Cr<sub>4</sub>GaTe<sub>8</sub> [F-43m, no. 216]; DFT-r2SCAN; ΔE<sub>f</sub> -0.43 eV per atom